Computed values

Formula	System	Functional	Remark	Ionization energy I at the face with positive polarization charge [eV]	Ionization energy (IE) at the face with negative polarization charge [eV]	P+ surface electron affinity [eV]	EA of the negatively polarized surface [eV]	Calculated band gap E_g (counting any surface states) [eV]
unsupported 6-cation-layer (001) slab cleaved from ferroelectric o-ZrO2 (Pca21)	polar axis c, 1×2 cell, with 2 × (OH⁻ added on the positive face and H⁺ added on the negative face), doped with 1 Hf for Zr per 53 Å² cell, dopants in the middle layers	r²SCAN+rVV10	not checked against measurements; sensitive to the arrangement of H; the k-mesh can miss a band edge	6.81	5.88	2.66	1.74	4.14